First-principles data

Compound	Symmetry	Case	Method	Computed E_gap [eV]
orthorhombic VW3	#65	+0.8% isotropic strain within the (010) plane	r2SCAN	0.00
monoclinic SnGeSiN4	#6	-	HSE06@PBE	2.83